Computed values

A two-dimensional structure of HfTaTe$_4$ in P2/m, no. 10 (thickness 1 layer) was studied in optB88-vdW, where its work function equals 4.66 eV. K$_2$S$_3$(100) in Cmc2$_1$, no. 36 (7.3 Å thin film) was studied in PBE, where its E$_{vac}$ − E$_{VBM}$ equals 4.61 eV. Within PBEsol, cubic AlN(110) in F-43m, no. 216 (4.6 Å thin film) is found to have an E$_{vac}$ − E$_{VBM}$ of 5.22 eV. When AlN (P63mc) is measured, the ionisation energy is 9.5 eV (air-exposed epitaxial film, unchanged after sputter and anneal, synchrotron ARUPS). Mn replacing Si (Mn$_{\mathrm{Si}}$) (next to 1 Ge and 3 Si) in ordered Si$_{0.5}$Ge$_{0.5}$ in R3m, no. 160 (+2.4% biaxial strain in the (0001) plane (cubic {111}), 25% Mn substitution) was studied in r2SCAN, where its net magnetic moment of the simulation cell (spin only) equals 3 μB and its largest on-site spin moment equals 3.562 μB. Within HSE06, NaHS(100) in P2$_1$/m, no. 11 (11.3 Å thin film) is found to have an E$_{vac}$ − E$_{CBM}$ of 1.65 eV. Within PBEsol, Cd replacing Mg (Cd$_{\mathrm{Mg}}$) (next to 8 Mg) in CaMg$_3$ in Fm-3m, no. 225 (sublattice concentration 1/24) is found to have an energy of substitution of -0.28 eV. epsilon-Lu$_2$S$_3$(0001) (12.0 Å thin film) was studied in AM05 (remark: doubtful: it includes the strain energy of another functional's geometry), where its specific surface energy equals 0.20 J/m2. LuNi$_2$B$_2$C in I4/mmm, no. 139 was studied in PBE, where its lattice parameter a equals 3.477 angstrom, its cell length c equals 10.54 angstrom, its mass per unit volume equals 8.498 g/cm³, its average nearest-neighbor distance ⟨d$_{NN}$⟩ equals 1.849 angstrom and its separation of the closest pair of atoms equals 1.493 angstrom. Experiment gives it a = 3.463 Å (298 K). ZrCuSi$_2$(100) in P4/nmm, no. 129 (7.4 Å thin film) was studied in WC, where its work function equals 4.20 eV. Within r2SCAN, ilmenite CdTiO$_3$(10-11) in R-3, no. 148 (4.3 Å thin film) is found to have an E$_{vac}$ − E$_{VBM}$ of 6.08 eV. Within r2SCAN, Ti$_3$CN$_2$(10-10) in P-3m1, no. 164 (7.9 Å thin film) is found to have a work function of 3.98 eV. TiSSe in P6$_3$mc, no. 186 was studied in PBE (remark: doubtful), where its density of electronic states g(E) within roughly 0.2 eV on either side of the Fermi level equals 0.242 states/eV per atom.